[r²SCAN] Mg1 Pb3 S5 Sn1 in R3m: electron effective mass = 0.28 m_0
[r2SCAN+D3(BJ)] As1 Cl5 in C2/m, at 1.5 GPa: electron effective mass = 0.47 m_0
[r²SCAN] 8H-ZnS in P63mc, +1.2% biaxial strain in the (11-20) plane: electron effective mass = 0.19 m_0 [experiment: unstrained ZnS (phase not stated): electron mass = 0.28 m_e (300 K)]
[vdW-DF-C09] chloranil (C₆Cl₄O₂) (remark: doubtful): electron effective mass = 2.51 m_0